| Formula | Space group | Method | Remark | Result | experimental value |
|---|---|---|---|---|---|
| Co3O2(TeO3) | P1 | r2SCAN+U+rVV10 | - | largest atom-resolved magnetic moment 2.62 μB; saturation magnetisation μ_0M_s 0.09 T; magnitude of the spin polarisation of the Fermi-level density of states 35 %; energetic preference for ferromagnetism over the lowest-lying alternative ordering -37 meV per magnetic atom | - |
| nickel palladium hydride Ni2Pd3H | I4/mmm | DFT (r2SCAN) | - | largest atom-resolved magnetic moment 0.87 μB; saturation magnetisation μ_0M_s 0.40 T; magnitude of the spin polarisation of the Fermi-level density of states 79 %; energetic preference for ferromagnetism over the lowest-lying alternative ordering 15 meV per magnetic atom | - |
| As4BaFe6O20 | Pm | r2SCAN+U | the magnetic order is undecided | largest atom-resolved magnetic moment 3.88 μB; saturation magnetisation μ_0M_s 0.24 T; energetic preference for ferromagnetism over the lowest-lying alternative ordering -171 meV per magnetic atom | - |
| scandium chromium arsenide ScCr2As3 | R3m | r2SCAN+rVV10 | - | largest atom-resolved magnetic moment 2.87 μB; saturation magnetisation μ_0M_s 0.00 T; magnitude of the spin polarisation of the Fermi-level density of states 0.00 %; energetic preference for ferromagnetism over the lowest-lying alternative ordering -54.4 meV per magnetic atom | - |
| SrPb3Fe4O4(BO3)4 | Pm | r2SCAN+U+rVV10 | - | largest atom-resolved magnetic moment 3.91 μB; saturation magnetisation μ_0M_s 0.00 T; energetic preference for ferromagnetism over the lowest-lying alternative ordering -47 meV per magnetic atom | - |
| cubic CoSe2 | Pa-3 | r2SCAN+rVV10 | - | largest atom-resolved magnetic moment 1.09 μB; saturation magnetisation μ_0M_s 0.23 T; magnitude of the spin polarisation of the Fermi-level density of states 96 %; energetic preference for ferromagnetism over the lowest-lying alternative ordering 99 meV per magnetic atom | - |
| intermetallic FeIr | Pm-3m | DFT (r2SCAN) | - | largest atom-resolved magnetic moment 3.35 μB; saturation magnetisation μ_0M_s 0.00 T; magnitude of the spin polarisation of the Fermi-level density of states 0.00 %; energetic preference for ferromagnetism over the lowest-lying alternative ordering -138 meV per magnetic atom | - |
| magnesium iron selenide Mg2Fe2Se5 | C2 | r2SCAN+rVV10 | - | largest atom-resolved magnetic moment 3.56 μB; saturation magnetisation μ_0M_s 0.00 T; energetic preference for ferromagnetism over the lowest-lying alternative ordering -357 meV per magnetic atom | - |
| titanium cobalt boride Ti7Co5B6 | P6/mmm | DFT (r2SCAN) | the magnetic order is undecided | largest atom-resolved magnetic moment 1.60 μB; saturation magnetisation μ_0M_s 0.00 T; magnitude of the spin polarisation of the Fermi-level density of states 3 %; energetic preference for ferromagnetism over the lowest-lying alternative ordering -1 meV per magnetic atom | - |
| gadolinium molybdenum oxide Gd2MoO5 | P2/m | DFT (r2SCAN) | the magnetic order is undecided | largest atom-resolved magnetic moment 6.87 μB; saturation magnetisation μ_0M_s 0.00 T; energetic preference for ferromagnetism over the lowest-lying alternative ordering -3 meV per magnetic atom | - |
| nickel iron oxide NiFe2O4 | Imma | r2SCAN+U | - | largest atom-resolved magnetic moment 3.96 μB; saturation magnetisation μ_0M_s 0.32 T; energetic preference for ferromagnetism over the lowest-lying alternative ordering -187 meV per magnetic atom | NiFe2O4 (Fd-3m): ordered moment = 4.73 μB (for Fe, octahedral site, neutron diffraction); NiFe2O4 (spinel, Fd-3m): saturation magnetisation = 0.339 T (298 K) |
| LaTi3O6 | P63/mcm | r2SCAN+U | - | largest atom-resolved magnetic moment 0.65 μB; saturation magnetisation μ_0M_s 0.00 T; energetic preference for ferromagnetism over the lowest-lying alternative ordering -1 meV per magnetic atom | - |
| Lu3Fe6Ge2SiC3 | Cmcm | DFT (r2SCAN) | - | largest atom-resolved magnetic moment 1.85 μB; saturation magnetisation μ_0M_s 0.00 T; magnitude of the spin polarisation of the Fermi-level density of states 0.00 %; energetic preference for ferromagnetism over the lowest-lying alternative ordering -143 meV per magnetic atom | - |
| FeNiP | P-62m | DFT (r2SCAN) | - | largest atom-resolved magnetic moment 2.63 μB; saturation magnetisation μ_0M_s 0.00 T; magnitude of the spin polarisation of the Fermi-level density of states 0.00 %; energetic preference for ferromagnetism over the lowest-lying alternative ordering -65 meV per magnetic atom | - |
| cobalt molybdenum fluoride CoMoF7 | Cmmm | r2SCAN+U+rVV10 | - | largest atom-resolved magnetic moment 3.04 μB; saturation magnetisation μ_0M_s 0.00 T; energetic preference for ferromagnetism over the lowest-lying alternative ordering -96 meV per magnetic atom | - |
| strontium scandium oxide SrScO | Cmcm | DFT (r2SCAN) | the magnetic order is undecided | largest atom-resolved magnetic moment 0.08 μB; saturation magnetisation μ_0M_s 0.01 T; magnitude of the spin polarisation of the Fermi-level density of states 16 % | - |
| CaCr6Sn | I4/mmm | DFT (r2SCAN) | - | largest atom-resolved magnetic moment 3.47 μB; saturation magnetisation μ_0M_s 0.07 T; magnitude of the spin polarisation of the Fermi-level density of states 26 % | - |
| nickel aluminum oxide Ni2Al2O5 | P-1 | r2SCAN+U | - | largest atom-resolved magnetic moment 1.69 μB; saturation magnetisation μ_0M_s 0.00 T; energetic preference for ferromagnetism over the lowest-lying alternative ordering -44 meV per magnetic atom | - |
| ruthenium vanadium oxide RuV2O6 | P-1 | r2SCAN+U | - | largest atom-resolved magnetic moment 0.87 μB; magnitude of the spin polarisation of the Fermi-level density of states 15 % | - |
| Lu4FeCo3C4 | P42/mmc | DFT (r2SCAN) | - | largest atom-resolved magnetic moment 1.85 μB; saturation magnetisation μ_0M_s 0.00 T; magnitude of the spin polarisation of the Fermi-level density of states 0.00 %; energetic preference for ferromagnetism over the lowest-lying alternative ordering -92 meV per magnetic atom | - |
| Cu2MnHfS4 | Pmn21 | r2SCAN+rVV10 | - | largest atom-resolved magnetic moment 4.02 μB; saturation magnetisation μ_0M_s 0.00 T; energetic preference for ferromagnetism over the lowest-lying alternative ordering -148.9 meV per magnetic atom | - |
| manganese scandium hafnium selenide MnSc2HfSe6 | C2/m | r2SCAN+rVV10 | - | largest atom-resolved magnetic moment 4.40 μB; saturation magnetisation μ_0M_s 0.00 T; energetic preference for ferromagnetism over the lowest-lying alternative ordering -10 meV per magnetic atom | - |
| ruthenium oxide RuO3 | P21212 | r2SCAN+rVV10 | - | largest atom-resolved magnetic moment 0.97 μB; saturation magnetisation μ_0M_s 0.00 T; magnitude of the spin polarisation of the Fermi-level density of states 0.00 % | - |
| Y2RuO5(O2) | P-1 | r2SCAN+rVV10 | - | largest atom-resolved magnetic moment 1.30 μB; saturation magnetisation μ_0M_s 0.00 T; energetic preference for ferromagnetism over the lowest-lying alternative ordering -102 meV per magnetic atom | - |